We ran PBEsol on diffusion of the interstitial B along the Σ3 (111)[1-10] symmetric tilt grain boundary in CsCl-type RhAl (remark: not checked against measurements) and found that its migration barrier (along [1-10]) is 1.63 eV, its migration barrier (along [11-2]) is 1.63 eV, its migration barrier in the easiest direction minus the bulk's is 1.07 eV and its migration barrier in the easiest direction minus the bulk's, plus the segregation energy is -2.25 eV.